Simulation summary

## bilayer with GeI₂ on top of WSe₂
r2SCAN+rVV10 results
binding energy: 13.1 meV/Å²
spacing: 3.67 Å
interface dipole: -0.0395 eV

## bilayer with GaS on top of MoₓW₁₋ₓTe₂ (x = 0.5)
r2SCAN+rVV10 results
binding energy: 14.5 meV/Å²
spacing: 3.72 Å
interface dipole: -0.0324 eV

## bilayer with BiOI on top of ZrSe₂
r2SCAN+rVV10 results
binding energy: 12.3 meV/Å²
spacing: 3.58 Å
interface dipole: -0.133 eV

## bilayer with MoTeSe on top of PtTeS
r2SCAN+rVV10 results
binding energy: 16.7 meV/Å²
spacing: 3.33 Å
interface dipole: -0.225 eV

## bilayer with ScOBr on top of WSTe
r2SCAN+rVV10 results
binding energy: 12.7 meV/Å²
spacing: 3.71 Å
interface dipole: -0.0404 eV

## bilayer with MgCl₂ on top of WSe₂
r2SCAN+rVV10 results
binding energy: 12.0 meV/Å²
spacing: 3.56 Å
interface dipole: -0.0848 eV

## bilayer with YOI on top of MoSi₂N₄
r2SCAN+rVV10 results
binding energy: 14.8 meV/Å²
spacing: 3.56 Å
interface dipole: 0.0206 eV

## bilayer with PtS₂ on top of PtSSe
r2SCAN+rVV10 results
binding energy: 14.9 meV/Å²
spacing: 3.39 Å
interface dipole: 0.102 eV

## bilayer with HgI₂ on top of MgAl₂Se₄
r2SCAN+rVV10 results
binding energy: 8.88 meV/Å²
spacing: 3.68 Å
interface dipole: 0.0548 eV

## bilayer with BN on top of MoSTe
r2SCAN+rVV10 results
binding energy: 17.2 meV/Å²
spacing: 3.73 Å
interface dipole: -0.168 eV

## PtTeS on GaGeTe
r2SCAN+rVV10 results
remark: unreliable, as it has next to no gap
binding energy: 14.5 meV/Å²
spacing: 3.49 Å
interface dipole: 0.558 eV

## bilayer with CdBr₂ on top of SnS
r2SCAN+rVV10 results
binding energy: 12.1 meV/Å²
spacing: 3.51 Å
interface dipole: -0.0949 eV

## bilayer with antimonene on top of ZnPS₃
r2SCAN+rVV10 results
binding energy: 11.8 meV/Å²
spacing: 3.73 Å
interface dipole: 0.0941 eV

## bilayer with PtSe₂ on top of Sb₂Te₃
r2SCAN+rVV10 results
binding energy: 15.5 meV/Å²
spacing: 3.45 Å
interface dipole: 0.138 eV

## bilayer with WSi₂N₄ on top of SnSb₂Te₄
r2SCAN+rVV10 results
binding energy: 16.4 meV/Å²
spacing: 3.54 Å
interface dipole: -0.154 eV

## bilayer with SnS₂ on top of GeBi₂Te₄
r2SCAN+rVV10 results
binding energy: 13.5 meV/Å²
spacing: 3.48 Å
interface dipole: 0.186 eV